Simulation summary

| formula | space group | system | method | surface energy γ [J/m^2] |
|---|---|---|---|---|
| CuScSnSeS2 | #63 | (010) slab, Sn termination above 2 S | r2SCAN | 0.2 |
| Sr2PO3N | Pnma | (010) surface, ending in O over Sr2PON | r2SCAN | 0.9 |